First-principles data

A substitutional Zn impurity at the Al site (ZnAl) (next to 3 As and 1 Sb) in Al3As2Sb (space group Cm) (substitution level 1/15) was studied in PBE, where its energy of substitution equals 0.83 eV.
Within PBEsol, a substitutional Al impurity at the Zn site (AlZn) (site 4 of 4) in MgCdZn4O6 (space group P1) (substitution level 1/8) is found to have an energy of substitution of -2.73 eV.
Hg substituting for Ga in zinc-blende GaAs (space group F-43m) (1 in 16) was studied in MACE-MPA-0 (machine-learned potential), where its energy of substitution equals 1.17 eV.
Within r2SCAN, a substitutional P impurity at the Ge site (PGe) (site 2 of 5) in ordered Ge0.9Si0.1 (space group I-4m2) (substitution level 1/27) is found to have an energy of substitution of 0.75 eV.